DFT results

r²SCAN on HSE06 geometries predicts that the Ti_Hf–Sc_Hf center in orthorhombic hafnium oxide (No. 29) (charge 0, spin 1/2, about C1 symmetry, nucleus: Hf with 7 O at 2.02 to 2.30 Å, 2.3 Å from the atom with the most spin) (remark: hardly checked against measurements for such a metal; a lower, rearranged state exists; the electron may be partly the host's own; the isotropic part lacks core polarization) has an isotropic ¹⁷⁷Hf hyperfine coupling a of -13.3 MHz and an axial ¹⁷⁷Hf hyperfine coupling b (A∥ = a + 2b) of -0.52 MHz.